atomic N adsorbed on θ-TaN(0001), with a full layer of NH in the places of the next N, adsorbate surface density 1.12 × 10¹⁸ m⁻² by vdW-DF2 (remark: an idealized termination; a bond of the surface opens) -> shortest adsorbate–surface N–Ta distance 2.13 Å